Computed values

Crystal & System & Functional & Remark & Infrared intensity (per cell, field normal to the surface) [km/mol] \\
\hline
bare α-quartz SiO$_{2}$(0001), closed by siloxane bridges & band of the symmetric C-H stretch of CH3 bonded to N (2 modes per cell) at the reacting site after the step SiMe3(NMe2) → SiMe3* + NMe2*, cell covering 1.4 square nanometres & r2SCAN+rVV10 & not checked against measurements; the product may have lower forms & 44 \\